| Compound | Method | Remark | Result |
|---|---|---|---|
| CaW gate electrode on a-Al<sub>2</sub>O<sub>3</sub> | r2SCAN with HSE06 band edges | a learned potential made the glass; doubtful | Schottky barrier height for holes 5.038 eV |
| β-Ga<sub>1.25</sub>Al<sub>0.75</sub>O<sub>3</sub>/β-Ga<sub>1.75</sub>In<sub>0.25</sub>O<sub>3</sub> heterostructure, coherently strained to (010)-oriented β-Ga<sub>2</sub>O<sub>3</sub> | a dielectric-dependent hybrid+SOC | - | conduction-band offset (second layer minus the first layer) -1.009 eV; computed band gap E<sub>g</sub> of the first layer 5.781 eV; computed band gap E<sub>g</sub> of the second layer 4.846 eV |
| Fm-3m Th(110)/Pnma Sr<sub>3</sub>GeO(100) | r2SCAN+rVV10 | - | shortest nearest-neighbour distance across the interface 3.21 Å; interface dipole barrier 1.21 eV |
| In<sub>0.3125</sub>Al<sub>0.6875</sub>As<sub>0.0625</sub>P<sub>0.9375</sub>/GaAs heterostructure, coherently strained to (001)-oriented GaAs | HSE06+SOC | - | conduction-band offset (second layer minus the first layer) -0.004 eV; valence-band offset (first layer minus the second layer) -0.767 eV; computed band gap E<sub>g</sub> of the first layer 2.074 eV; computed band gap E<sub>g</sub> of the second layer 1.304 eV |
| PtTeS/HfSe<sub>2</sub> van der Waals heterostructure | HSE06 with r2SCAN's spin-orbit shift | - | computed band gap E<sub>g</sub> of the bottom layer 1.132 eV; computed band gap E<sub>g</sub> of the top layer 1.230 eV |
| Cm AlGa3N4(010) [wurtzite (11-20)] on F-43m CuBr(110) | r2SCAN+rVV10 | - | interfacial work of separation 0.82 J/m²; shortest nearest-neighbour distance across the interface 1.88 Å; interface dipole barrier -0.48 eV |
| MgO(001) with a Cr(110) overlayer | r2SCAN+rVV10 with HSE06 band edges | - | Schottky barrier height for electrons 2.76 eV |
| Y<sub>3</sub>Ga gate electrode on a-Al<sub>2</sub>O<sub>3</sub> | r2SCAN with HSE06 band edges | a learned potential made the glass; doubtful | Schottky barrier height for holes 5.06 eV |
| a-La<sub>0.7</sub>Sc<sub>0.3</sub>O<sub>1.09</sub>N<sub>0.27</sub>/4H-SiC | dielectric-dependent PBE0 | a learned potential made the glass | computed E<sub>g</sub>,ins 3.802 eV |
| a-Al<sub>0.7</sub>Ti<sub>0.3</sub>O<sub>1.41</sub>N<sub>0.16</sub>/4H-SiC | dielectric-dependent PBE0 | a learned potential made the glass | computed E<sub>g</sub>,ins 5.380 eV |
| R-3c LaAlO<sub>3</sub>(11-20) deposited on P3<sub>1</sub>21 Te(10-10) | r2SCAN+rVV10 with HSE06 band edges | - | valence-band offset (film minus the substrate) -2.70 eV; conduction-band offset (film minus the substrate) 2.13 eV |
| I4/m Ti<sub>5</sub>Te<sub>4</sub>(100) on Fm-3m ZrO<sub>2</sub>(110) | r2SCAN+rVV10 with HSE06 band edges | this method failed a lab check: a barrier's change between two metals on one substrate | Schottky barrier height for electrons 0.23 eV; Schottky barrier height for holes 4.76 eV |
| P6<sub>3</sub>/mmc TaS<sub>2</sub>(0001)/R-3m Bi<sub>2</sub>Te<sub>3</sub>(0001) | r2SCAN+rVV10 | this method failed a lab check: work of separation | interfacial work of separation 0.29 J/m² |
| Pm-3m VRh<sub>3</sub>(110)/Fd-3m MgSc<sub>2</sub>S<sub>4</sub>(110) | r2SCAN+rVV10 | - | shortest nearest-neighbour distance across the interface 2.24 Å; interface dipole barrier 0.12 eV |
| Sb(0001)/single-layer Sb<sub>2</sub>Te<sub>3</sub> contact | r2SCAN+rVV10 | - | unrelaxed work of separation W<sub>sep</sub> 0.364 J/m²; vertical separation d<sub>z</sub> at the interface 2.899 Å; contact work function 4.183 eV; sheet-induced vacuum level shift 0.025 eV |
| Co with Ni in solid solution (400 K) | r²SCAN | - | segregation free energy at grain boundaries (ΔF<sub>seg</sub>) -0.137 eV; lowest site segregation energy ΔE<sub>seg</sub> -0.188 eV; solute-induced volume change ΔV per solute atom -0.640 Å^3 |